Simulation summary

With r²SCAN, we obtain for a silicon-for-gallium substitution (SiGa) in hexagonal MgGa (P-6m2) (1 of 18 replaced) a unit-cell edge length a of 3.179 Å, a lattice constant c of 4.410 Å, a mean distance between the dopant and its 12 nearest neighbours of 2.976 Å and a per-atom volume change ΔV/V0 of -0.320 %.
Calculations on Ti4MnCu (P4/mmm) with r²SCAN yield a unit-cell edge length a of 2.971 Å and a lattice constant c of 10.06 Å.